Formula	Symmetry	System	Functional	Remark	Smallest-magnitude principal component of the indium-115 hyperfine interaction [MHz]	¹¹⁵In A-tensor principal component (middle in magnitude) [MHz]	Largest-magnitude principal value of the ¹¹⁵In hyperfine tensor [MHz]
bixbyite In2O3	Ia-3, cubic	zinc–germanium defect pair (ZnIn–GeIn), charge +1, spin 1/2, on the In site with 6 O at a mean 2.18 Å and the In site with 6 O at a mean 2.19 Å, about C1 symmetry, nucleus: In with 6 O at 2.11 to 2.27 Å, 2.27 Å from the atom with the most spin	HSE06 hybrid DFT	a lower, rearranged state exists; the isotropic part lacks core polarization	-82.1	-83.6	-87.3